{"compound": "Cu3Cd", "space_group": "Pm-3m", "system": "using the Au3Cd cell parameters", "method": "N12-SX", "mean density of states in a window of roughly ±0.2 eV centred on EF [states/eV per atom]": 0.256}
{"compound": "SiO2", "space_group": "P21/c", "system": "+0.75% equibiaxial strain in (100)", "observed": "unstrained SiO2 (amorphous): electronic permittivity = 2.13, refractive index = 1.45 (infrared)", "method": "r2SCAN+D4", "orientationally averaged electronic relative permittivity εr,∞": 2.163, "direction-averaged n(0)": 1.471}
{"compound": "Hf3ZrMo6Cr2", "space_group": "R3m", "method": "HSE06 hybrid DFT", "mean density of states in a window of roughly ±0.4 eV centred on EF [states/eV per atom]": 0.447}
{"compound": "BaCaBeSb2", "space_group": "Cmc21", "system": "+0.8% equibiaxial strain in (100)", "method": "PET-OMat-S (machine-learned potential)", "cell volume per atom [Å^3/atom]": 31}
{"compound": "FeIrRhGe", "space_group": "F-43m", "method": "HISS", "remark": "doubtful: the cells may be in different spin or electronic states, so their differences needn't come from the stated change; without LO-TO splitting", "top zone-centre optical mode [cm⁻¹]": 253}
{"compound": "Ca3AlGa2Si2NbO14", "space_group": "C2", "method": "PET-MAD-S 1.6 (machine-learned potential)", "cell volume per atom [Å^3/atom]": 12}
{"compound": "Sr4GeTeI2", "space_group": "P2/m", "method": "GGA-PBEsol", "remark": "without LO-TO splitting", "top zone-centre optical mode [cm⁻¹]": 162}
{"compound": "Sr2BiSbO6", "space_group": "R-3", "method": "r2SCAN+D4", "cell volume per atom [Å^3/atom]": 15}